Computed values

[HSE06 on r²SCAN geometries] amorphous phase of In-Ga-Zn-O with 4:1:1 cation stoichiometry, In atom (bonded to 5 O at 2.04 to 2.26 Å), undefected host, quenched structure no. 1 (remark: such values missed their lab check, which had only other elements; a learned potential made the glass): indium-115 quadrupolar coupling C_Q = 236 MHz
[HSE06 (relaxed in HSE06)] H-occupied O vacancy in amorphous In-Ga oxide with In:Ga = 1:2 (remark: a learned potential made the glass; not checked against measurements; the RPA puts such levels lower in energy; some of its traps are shallow in r2SCAN, and may ionise in a larger cell): std. dev. of the charge-state transition level ε(+1/-1) over sites = 0.29 eV, standard deviation of the (+1/-1) charge transition level over sites, after any downhill hop in each charge state = 0.27 eV
[RPBE] a regular Ga-O bond near the interface of amorphous HfO2 on amorphous InGaZn4O7, 2.1 Å into the amorphous InGaZn4O7 from interface 1, total charge 0, reaction: Ga-O + H2 → Ga-H + H-O (remark: one path at one site in one model; not checked against measurements): relative energy of the initial state (zero: separated neutral site and H2 gas molecule) = 1.69 eV, transition-state energy relative to the isolated neutral site and gas-phase H2 = 1.91 eV
[LC-ωPBE-D3(BJ)/SMD//B3LYP-D4] the aqueous cleavage of the Si-H bond of Si(GeH3)2F-H (a cluster model of SiGe) by HF2⁻, 3 further explicit waters, etchant at 1 mol/L, associative path (remark: this method missed its lab check; B3LYP-D4 and ωB97M-V disagree, so the saddle may be misplaced): maximum Gibbs energy rise from the reactants or any minimum to a later transition state at 25 °C = 75.3 kJ/mol, log10 of the Eyring rate constant per bond (s⁻¹) at 25 °C and 1 M etchant = -0.4